First-principles data

- amorphous InGaZnO4, Ga atom (bonded to 4 O; 3.00 Å from the defect) at an O vacancy holding one H (charge +1; as H on metal; the missing O was bonded to 2 Ga and 1 Zn; nearest metals Ga at 1.9 Å, Zn at 2.4 Å, Ga at 2.9 Å, Ga at 3.0 Å and In at 3.5 Å): LAK on r²SCAN geometries (remark: such values missed their lab check; a learned potential made the glass) quadrupole coupling C_Q of ⁷¹Ga 13.2 MHz
- amorphous In-Ga-Zn oxide (In:Ga:Zn = 1:3:2), Ga atom (bonded to 4 O at 1.80 to 1.86 Å) (the higher in coupling of 2 such), defect-free, quenched sample 4: r²SCAN with semicore states (remark: such values missed their lab check; a learned potential made the glass) quadrupole coupling C_Q of ⁷¹Ga 21.5 MHz
- Ga$_2$O$_3$ with an amorphous structure, Ga atom (bonded to 5 O; 3.21 Å from the defect) at interstitial H (charge -1; as a hydroxyl; nearest metals Ga at 2.4 Å, Ga at 2.5 Å, Ga at 2.5 Å, Ga at 2.6 Å and Ga at 2.9 Å): HSE06 on r²SCAN geometries (remark: such values missed their lab check; a learned potential made the glass; metals trap two of the electrons, and in HSE06 such forms are almost never as stable as charge +1) quadrupole coupling C_Q of ⁷¹Ga -7.9 MHz
- amorphous phase of In-Ga-Zn-O with 2:1:1 cation stoichiometry, Ga atom (bonded to 5 O; 3.92 Å from the defect) at an O vacancy (charge +2; the missing O was bonded to 2 In, 1 Ga and 1 Zn; nearest metals Zn at 2.2 Å, Ga at 2.4 Å, In at 2.4 Å, In at 2.6 Å and Zn at 3.5 Å): LAK on r²SCAN geometries (remark: such values missed their lab check; a learned potential made the glass) quadrupole coupling C_Q of ⁷¹Ga 11.4 MHz